Simulation summary

α-Al$_2$O$_3$, La substituting for Al neighboring C substituting for Al ($\mathrm{La_{Al}}$–$\mathrm{C_{Al}}$), charge -2, spin 1/2, about C1 symmetry, nucleus: O with 4 Al at 1.84 to 1.99 Å, 2.37 Å from the atom with the most spin by r2SCAN on HSE06 geometries (remark: in a test radical the isotropic part was over 25% off the all-electron value) -> isotropic ¹⁷O hyperfine constant A$_{iso}$ -26.0 MHz, axial component of the ¹⁷O hyperfine tensor, (A∥ − A$_{iso}$)/2 -6.37 MHz
ferroelectric orthorhombic HfO$_2$, Sc substituting for Hf ($\mathrm{Sc_{Hf}}$), charge +1, spin 1, about C1 symmetry, nucleus: O with 3 Hf at 2.03 to 2.23 Å, 2.57 Å from the atom with the most spin by hybrid DFT (HSE06) (remark: a lower, rearranged state exists; the electron may be partly the host's own) -> isotropic ¹⁷O hyperfine constant A$_{iso}$ -7.29 MHz, axial component of the ¹⁷O hyperfine tensor, (A∥ − A$_{iso}$)/2 -7.96 MHz, ¹⁷O quadrupole coupling constant 2.17 MHz, nuclear quadrupole coupling asymmetry η 0.76, Voronoi spin population of the atom 0.091 electrons, PAW-sphere s spin population of the atom 0.003 electrons
monoclinic ZrO$_2$, Ru substituting for Zr ($\mathrm{Ru_{Zr}}$), charge +2, spin 1, about C1 symmetry, nucleus: O with 1 Ru at 2.03 Å and 3 Zr at 2.23 to 2.40 Å, 2.03 Å from the atom with the most spin by r2SCAN on HSE06 geometries (remark: the ground state is unsure; in a test radical the isotropic part was over 25% off the all-electron value) -> isotropic ¹⁷O hyperfine constant A$_{iso}$ -8.49 MHz, axial component of the ¹⁷O hyperfine tensor, (A∥ − A$_{iso}$)/2 5.14 MHz